Simulation summary

Formula & Symmetry & Case & Theory & Remark & Result & lab value \\
\hline
TiCu$_3$O$_4$ & P2/m & neutral Cu vacancy (VCu) (site 3 of 3), 32-atom cell & DFT-PBEsol & doubtful: the moment doesn't fit the electron count, so bands are partly filled on this k-mesh & D(E) averaged from about 0.4 eV below to about 0.4 eV above E$_F$ 0.409 states/eV per atom; spin polarisation of the electronic states near the Fermi level -8.17 %; total spin magnetic moment of the cell 2.512 μB; highest spin moment of any atom 0.572 μB & - \\
copper carbodiimide & Cmcm & - & rMS-RPBEl & doubtful & D(E) averaged from about 0.4 eV below to about 0.4 eV above E$_F$ 0.307 states/eV per atom & - \\
Sc$_3$AsS$_2$ & C2/m & substitutional Ge on the As site (GeAs), 1 in 5 & DFT-HSE06 & - & energy of substitution 1.05 eV & - \\
Hf$_4$ZrS$_4$Se$_6$ & Cm & - & HSE06+D3(BJ) & doubtful: it includes the strain energy of another functional's geometry & ΔH$_f$ -1.66 eV/atom & - \\
Nb3V8Mo & P3m1 & Ti substituting for Nb (next to 4 Nb and 12 V), 1 in 9 & r²SCAN+D3(BJ)-ATM & - & energy of substitution 0.27 eV & - \\
Hf$_3$Se$_4$Te$_2$ & C2/m & - & r²SCAN+D3(BJ) & - & a-axis length 14.71 Å; b-axis lattice constant 3.831 Å; unit-cell parameter c 9.156 Å & - \\
ScAgSe$_2$ & P$\bar{3}$m1 & - & MACE-MPA-0 (machine-learned potential) & - & elastic tensor component C$_{44}$ 11.01 GPa; Poisson's ratio from the Hill-averaged bulk and shear moduli 0.369; speed of sound (longitudinal, polycrystalline) 3.804 km s⁻¹; polycrystalline transverse sound velocity 1.734 km s⁻¹; θ$_D$ from the mean sound velocity 207.5 K & - \\
strontium thiogallate & I422 & - & DFT-PBEsol & - & low-frequency dielectric constant 10.3 & SrGa2S4 (orthorhombic, Fddd): static permittivity 14 \\
KIn2ClBr2 & I4/mmm & neutral K vacancy, 30-atom cell, from the pure elements & DFT-HSE06 & doubtful: it includes the strain energy of another functional's geometry & ΔE$_f$ 3.28 eV & - \\
Sn$_5$S$_8$Se$_2$ & P$\bar{3}$m1 & neutral S-on-Se antisite defect (SSe), 45-atom cell & r²SCAN+D3(BJ) & - & mean outward relaxation of the nearest neighbours around the defect -0.032 Å; maximum host-atom displacement 0.041 Å & - \\
NiSi2 & Fm-3m & Sc substituting for Ni, 1 in 8 & DFT-r2SCAN & - & D(E) averaged from about 0.4 eV below to about 0.4 eV above E$_F$ 0.303 states/eV per atom & - \\
GaMoO4F & P4/nmm & - & DFT-PBEsol & - & conduction-band effective mass 1.41 m_e & - \\
PdAu8 & I4/mmm & (110) surface, 12.2 Å film & DFT-HSE06 & - & calculated electronic band gap 0.00 eV & - \\
Cd$_3$HgSe$_2$Te$_2$ & Cm & substitutional S on the Te site (STe) (next to 2 Cd and 2 Hg), 1 in 8 & DFT-r2SCAN & - & a-axis length 16.49 Å; b-axis lattice constant 4.462 Å; unit-cell parameter c 7.720 Å; doped-site bond distance d$_{avg}$, averaged over the 4 nearest neighbours 2.601 Å; ΔV/V (per-atom volumes) -1.977 % & - \\
Mg$_5$SSe$_4$ & I$\bar{4}$ & - & DFT-PBEsol & - & conduction-band effective mass 0.20 m_e & - \\
(110)-oriented BaCuBi surface & I4$_1$md & 6.6 Å film & DFT-r2SCAN & - & calculated electronic band gap 0.66 eV & - \\